Simulation summary

We ran r2SCAN on r2SCAN+rVV10 geometries on a T-phase (P42/nmc) Hf0.5Zr0.5O2 (101) film with 6 layers of metal ions and vacuum on both sides (indexed on a 3.6 × 3.6 × 5.2 Å cell, Hf and Zr in alternate planes, bare, doped with 1 Ca for Hf and 1 O vacancy per 45 Å² cell, dopants in the outermost cation layer) (remark: not checked against measurements; the doped film is only metastable) and found that its ΔE_sol per Ca, B1 CaO → m-HfO2 is -1.550 eV per Ca and its change in vacuum-level offset upon doping (face nearer the dopants minus far face) is -0.48 eV.

We ran LDA on r2SCAN+rVV10 geometries on the 6-cation-layer rutile (P42/mnm) TiO2(110) slab in vacuum (2×1 cell, bare, doped with 1 Ca for Ti and 1 O vacancy per 38 Å² cell, dopants in the outermost cation layer) (remark: not checked against measurements) and found that its solution energy (taking up rock-salt CaO and giving off rutile TiO2) is 0.040 eV per Ca and its change in vacuum-level offset upon doping (face nearer the dopants minus far face) is -0.95 eV.